DFT results

r2SCAN on r2SCAN+rVV10 geometries predicts that a surface O atom (bonded to 2 Al, and to C of the adsorbate; 0.1 Å above the adsorbate-free surface's top heavy atom) beside intact adsorbed hexafluorobutadiene on bare (0001) surface of α-Al2O3 (coverage 0.73 per nm²) has a Bader charge of O (ground state) of -1.41 e and a Bader charge of O (with the core hole, counting its charge) of -0.83 e.
r2SCAN on r2SCAN+rVV10 geometries predicts that an O atom (bonded to C, and to Ta of the surface; O-C 1.20 Å, O-surface Ta 2.27 Å; one of 2 alike) of intact adsorbed Mo(CO)6 on TaN(100) (cubic, clean, distorted) (coverage 0.65 per nm²) (remark: the thin slab distorts; the surface is metastable, as it has a lower form) has a Bader charge of O (ground state) of -1.26 e, a Bader charge of O (with the core hole, counting its charge) of -0.79 e and an adsorbate's gain of Bader electrons with the core hole (which overstates the charge transfer) of 0.81.
DFT (r2SCAN) predicts that a Bi_Hf center in m-hafnium(IV) oxide (charge -1) has a Bader charge of O (mean over 2 atoms 2.2 Å from the defect's centre) of -1.28 e, a Bader charge of O (one atom 2.3 Å from the defect's centre) of -1.28 e, a Bader charge of O (mean over 3 atoms 2.4 Å from the defect's centre) of -1.33 e, a Bader charge of O (one atom 2.5 Å from the defect's centre) of -1.34 e, a Bader charge of Hf (one atom 3.3 Å from the defect's centre) of 2.63 e and a Bader charge of Hf (mean over 5 atoms 3.5 Å from the defect's centre) of 2.65 e.
DFT (r2SCAN) gives H_i–B_Si in α-quartz silicon(IV) oxide (charge 0) a Bader charge of O (one atom 1.3 Å from the defect's centre) of -1.48 e, a Bader charge of O (one atom 1.5 Å from the defect's centre) of -1.61 e, a Bader charge of O (one atom 2.0 Å from the defect's centre) of -1.61 e, a Bader charge of O (one atom 2.2 Å from the defect's centre) of -1.60 e, a Bader charge of Si (one atom 2.7 Å from the defect's centre) of 3.23 e and a Bader charge of Si (one atom 2.8 Å from the defect's centre) of 3.23 e.
DFT (r2SCAN) gives an In_Sn center in alpha-tin(II) oxide (charge -1, atom: O with 3 Sn at 2.17 to 2.19 Å and 1 In at 2.39 Å, 2.4 Å from the defect) a Bader charge of O (ground state) of -1.31 e and a change in the Bader charge of O (from the perfect crystal) of 0.01 e.
DFT (r2SCAN) predicts that an added O atom (bonded to 4 Ti at 1.89 to 1.90 Å; 3.2 Å into the electrode from the electrode's outer plane) at interstitial O (3.2 Å into the electrode from the electrode's outer plane) in a stack of amorphous HfO2 between TiN(001) electrodes (remark: one small model of the interface; the stack has a lower, rebuilt form) has a Bader charge of O (ground state) of -1.15 e.
DFT (r2SCAN) gives F on O's site next to a vacancy of Sn in rutile SnO2 (P42/mnm) (charge -3) a Bader charge of O (one atom 2.2 Å from the defect's centre) of -1.23 e, a Bader charge of O (mean over 2 atoms 2.4 Å from the defect's centre) of -1.18 e, a Bader charge of Sn (one atom 2.4 Å from the defect's centre) of 2.58 e, a Bader charge of O (one atom 2.7 Å from the defect's centre) of -1.24 e, a Bader charge of Sn (one atom 2.8 Å from the defect's centre) of 2.59 e and a Bader charge of O (mean over 2 atoms 3.1 Å from the defect's centre) of -1.29 e.
r2SCAN on r2SCAN+rVV10 geometries predicts that an O atom (bonded to C, and to Zn of the surface) of intact adsorbed CoCp(CO)2 on bare amorphous InGaZnO4 substrate (coverage 0.86 per nm²) (remark: one small patch, and a learned potential made the glass; a bond of the surface opens) has a Bader charge of O (ground state) of -1.25 e, a Bader charge of O (with the core hole, counting its charge) of -0.75 e and an adsorbate's gain of Bader electrons with the core hole (which overstates the charge transfer) of 0.30.
DFT (r2SCAN) gives Sn_Zn–Li_Zn in zincite (zinc monoxide) (charge +1, atom: O with 1 Sn at 1.97 Å, 2 Zn at 1.98 Å and 1 Li at 2.07 Å, 2.0 Å from the defect) a Bader charge of O (ground state) of -1.29 e and a change in the Bader charge of O (from the perfect crystal) of -0.02 e.
DFT (r2SCAN) gives a V_O center in hafnium zirconate (Pc) (polar orthorhombic phase, Hf and Zr in alternate (001) planes, charge 0, on the O site with 2 Hf at 2.12 to 2.24 Å and 2 Zr at 2.15 to 2.26 Å) (remark: the vacancy's electrons may be shared out unevenly) a Bader charge of O (mean over 2 atoms 2.6 Å from the defect's centre) of -1.35 e, a Bader charge of O (mean over 2 atoms 2.8 Å from the defect's centre) of -1.33 e, a Bader charge of O (one atom 3.2 Å from the defect's centre) of -1.32 e, a Bader charge of O (one atom 3.4 Å from the defect's centre) of -1.32 e, a Bader charge of O (one atom 3.5 Å from the defect's centre) of -1.34 e and a Bader charge of O (mean over 2 atoms 3.6 Å from the defect's centre) of -1.33 e.
r2SCAN on r2SCAN+rVV10 geometries predicts that an O atom (in CHO2; bonded to C, and to Zr of the surface; one of 2 alike) of reacted HCOOH (split into CHO2 (on Zr) and H (on O)) on clean monoclinic ZrO2(-111) surface (coverage 0.75 per nm²) (remark: other products may be lower) has a Bader charge of O (ground state) of -1.26 e, a Bader charge of O (with the core hole, counting its charge) of -0.73 e and an adsorbate's gain of Bader electrons with the core hole (which overstates the charge transfer) of 0.21.
r2SCAN on r2SCAN+rVV10 geometries gives an O atom (bonded to C and Ti; one of 2 alike) of intact adsorbed Ti(OMe)4 on bare Si(100) in the p(2×2) buckled-dimer reconstruction (coverage 0.85 per nm²) a Bader charge of O (ground state) of -1.11 e and a range of the initial-state O 1s shifts over the like atoms (highest less lowest) of 0.06 eV.
DFT (r2SCAN) gives H_i–Al_Si in disilicon dinitride oxide (Cmc21) (charge 0) a Bader charge of O (one atom 3.5 Å from the defect's centre) of -1.63 e, a Bader charge of N (one atom 3.6 Å from the defect's centre) of -2.31 e, a Bader charge of Si (one atom 3.7 Å from the defect's centre) of 3.13 e and a Bader charge of Si (one atom 4.1 Å from the defect's centre) of 3.13 e.
DFT (r2SCAN) gives a Si_Ge center in hexagonal germanium(IV) oxide (charge 0, atom: O with 1 Si at 1.63 Å and 1 Ge at 1.74 Å, 1.6 Å from the defect) a Bader charge of O (ground state) of -1.45 e and a change in the Bader charge of O (from the perfect crystal) of -0.19 e.
DFT (r2SCAN) gives a Mo_Ga center in monoclinic gallium sesquioxide (charge +3, on the Ga site with 4 O at 1.84 to 1.87 Å, atom: O with 1 Mo at 1.76 Å and 1 Ga at 2.19 Å, 1.8 Å from the defect) a Bader charge of O (ground state) of -1.05 e and a change in the Bader charge of O (from the perfect crystal) of 0.26 e.
DFT (r2SCAN) predicts that an Y_Ti center in rutile titanium(IV) oxide (P42/mnm) (charge -1, atom: O with 2 Ti at 1.89 to 1.90 Å and 1 Y at 2.19 Å, 2.2 Å from the defect) has a Bader charge of O (ground state) of -1.19 e and a change in the Bader charge of O (from the perfect crystal) of -0.02 e.
DFT (r2SCAN) gives Ti on In's site in bixbyite In2O3 (Ia-3) (charge +1, on the In site with 6 O at 2.13 to 2.23 Å, atom: O with 1 Ti at 1.97 Å and 3 In at 2.22 to 2.32 Å, 2.0 Å from the defect) a Bader charge of O (ground state) of -1.26 e and a change in the Bader charge of O (from the perfect crystal) of 0.03 e.
r2SCAN on r2SCAN+rVV10 geometries predicts that an O atom (in C6H15O3Si; bonded to C and Si, and to Al of the surface) of reacted Si(OEt)4 (split into C6H15O3Si (on Al and Ru) and C2H5O (on Al and Ru)) on pristine RuAl(110) (coverage 1.00 per nm²) (remark: other products may be lower) has a Bader charge of O (ground state) of -1.47 e, a Bader charge of O (with the core hole, counting its charge) of -0.88 e and an adsorbate's gain of Bader electrons with the core hole (which overstates the charge transfer) of 0.57.
r2SCAN on r2SCAN+rVV10 geometries gives a surface O atom (bonded to Ir, and to C of the adsorbate; 0.8 Å above the adsorbate-free surface's top heavy atom) beside reacted acetic acid (split into C2H3O (on Ir and O) and OH (on Ir)) on Ir(111)-(2×2) with 0.25 ML of O in fcc sites (coverage 0.98 per nm²) (remark: other products may be lower) a Bader charge of O (ground state) of -1.11 e and a Bader charge of O (with the core hole, counting its charge) of -0.71 e.
r2SCAN on r2SCAN+rVV10 geometries gives a surface O atom (bonded to 3 Mo, and to Si of the adsorbate; 0.3 Å above the adsorbate-free surface's top heavy atom) beside reacted Si(nPr)Cl3 (split into C3H7Cl2Si (on O) and Cl (on Mo)) on Mo(110)-(2×1)-O (θ = 1/2, 3-fold hollow sites) (coverage 0.89 per nm²) (remark: other products may be lower) a Bader charge of O (ground state) of -1.45 e and a Bader charge of O (with the core hole, counting its charge) of -0.92 e.
r2SCAN on r2SCAN+rVV10 geometries gives an O atom (bonded to 2 Si of the surface) of reacted RuO4 (split into O3Ru (on Ni and Si) and O (on Si)) on NiSi(010) (clean surface, Pnma indexing, b = shortest axis) (coverage 0.89 per nm²) (remark: the thin slab distorts; the surface is metastable, as it has a lower form; other products may be lower) a Bader charge of O (ground state) of -1.62 e, a Bader charge of O (with the core hole, counting its charge) of -0.99 e and an adsorbate's gain of Bader electrons with the core hole (which overstates the charge transfer) of 0.44.